1. Sr$_{5}$CaNi$_{3}$Si$_{9}$ in Amm2: r²SCAN density 3.886 g/cm³, mean distance to the nearest neighbour 2.640 Å, lattice constant a 3.813 Å, lattice constant b 18.77 Å, lattice constant c 10.83 Å, mean distance from Ca to its 9 nearest neighbours 3.128 Å